monoclinic ZrO2 (P21/c, No. 14), La–Ge defect pair (LaZr–GeZr), charge 0, spin 1/2, about C1 symmetry, nucleus: Zr with 7 O at 2.06 to 2.21 Å, 2.18 Å from the atom with the most spin | PBEsol on HSE06 geometries (remark: a lower, rearranged state exists) | CQ(⁹¹Zr) -25.9 MHz | spin-up minus spin-down electron count in the atom's Voronoi cell -0.005 electrons
HfZrO4 (Pc), La on Zr's site next to Ta on Hf's site, polar orthorhombic phase, Hf and Zr in alternate (001) planes, charge -1, spin 1/2, about C1 symmetry, nucleus: Zr with 7 O at 2.04 to 2.26 Å, 3.45 Å from the atom with the most spin | DD-PBE0 on HSE06 geometries (remark: not checked against measurements) | CQ(⁹¹Zr) -13.3 MHz
zircon-type ZrSiO4, vacancy–P defect pair (VO–PSi), charge 0, spin 1/2, about Cs symmetry, nucleus: Zr with 7 O at 2.15 to 2.29 Å, with the most spin | PBEsol on HSE06 geometries (remark: not checked against measurements) | CQ(⁹¹Zr) 14.2 MHz
HfO2 (Pca21), Ti on Hf's site next to Zr on Hf's site, charge -1, spin 1/2, about C1 symmetry, nucleus: Zr with 7 O at 2.04 to 2.30 Å, part of the defect, 3.73 Å from the atom with the most spin | DD-PBE0 on HSE06 geometries (remark: not checked against measurements; the electron may be partly the host's own) | CQ(⁹¹Zr) -22.3 MHz